| compound | case | functional | remark | Fermi-referenced Co 2p3/2 XPS binding energy calibrated to a single measured peak [eV] |
|---|---|---|---|---|
| bare Co(0001) surface | surface Co atom (bonded to 9 Co, and to W of the adsorbate; 0.1 Å above the adsorbate-free surface's top heavy atom) beside reacted W(CO)6 (split into C5O5W (on Co) and CO (on Co)), adsorbate coverage of 1.19 per nm² | r²SCAN ΔSCF on r²SCAN+rVV10 geometries | its lab check passed, but had no case like this; its calibration, in a metal, may not carry over; other products may be lower; about the mean of a spin-split line | 778.31 |